Computed values

LiAgSb2O4 (Pm, No. 6) by r2SCAN meta-GGA => formation energy per atom -1.35 eV/atom
Ba2Bi2S5 (C2/m, No. 12) by MACE-MPA-0 (machine-learned potential) => formation energy per atom -1.11 eV/atom
La2Pd6Zn (P-3m1, No. 164) by PET-OMAD-S (machine-learned potential) (remark: without LO-TO splitting) => ω_max(Γ) 248 cm-1
Ba2CN2Br2 (C2/m, No. 12), (010)-oriented surface, 4.6 Å slab by HSE06 hybrid DFT => electron affinity 1.65 eV
Ca2AgIn5 (I4/mmm, No. 139), neutral native In interstitial (In_{i}), 32 atoms per supercell by DFT (PBEsol) => mean density of states in a window of roughly ±0.4 eV centred on EF 0.423 states/eV per atom
NbNiAl2 (P4/mmm, No. 123) by r2SCAN-L (remark: doubtful: it includes the strain energy of another functional's geometry) => formation energy per atom -0.53 eV/atom
Bi3Te2S (P-3m1, No. 164), W atom occupying a Bi lattice site (W_{Bi}) (next to 3 S), 16.7% W doping by r2SCAN+rVV10+SOC (remark: doubtful: the moment doesn't fit the electron count, so bands are partly filled on this k-mesh) => net μ_spin per cell 2.83 μ_B, highest spin moment of any atom 2.183 μ_B, highest atom-resolved orbital moment mL in absolute value 0.173 μ_B
La6ZnIn (I4/mmm, No. 139) by SevenNet-l3i5 (machine-learned potential) (remark: doubtful: it relaxed to a cell whose proportions differ from the given one's by over 8%) => mean atomic volume 33.6 Å³ per atom
InGa2AlO6 (R-3) by DFT (PBEsol) => bulk modulus K 177 GPa
ScSiTe3 (P-31m, No. 162) by rev-vdW-DF2 => bulk modulus K 26 GPa
Y3Rh2AgIn3 (P31m, No. 157), neutral In vacancy (V_{In}), pure-element reservoirs, 27-atom supercell by r2SCAN meta-GGA => defect formation enthalpy ΔHf 1.19 eV
In4Ga2P5As (Cm, No. 8), Ge atom occupying a P lattice site (Ge_{P}) (site 2 of 5), 1/15 substitution by HSE06 hybrid DFT => calculated largest gap near EF 1.049 eV, calculated energy separation between the highest filled and lowest empty states 0.000 eV
BaCa2Au2 (I4/mmm, No. 139) by HSE06 hybrid DFT (remark: doubtful: it includes the strain energy of another functional's geometry) => formation energy per atom -0.56 eV/atom
Ba4Sr8MgIn3 (I4mm, No. 107) by r2SCAN+SOC (remark: doubtful: it includes the strain energy of another functional's geometry) => formation energy per atom -0.23 eV/atom
ScPdGa (P-6m2, No. 187) by r2SCAN meta-GGA => mean atomic volume 17.4 Å³ per atom
HfVF6 (Fm-3m, No. 225), Nb atom occupying a vanadium lattice site (Nb_{V}), 1/4 substitution by r2SCAN+rVV10 => substitutional energy 2.74 eV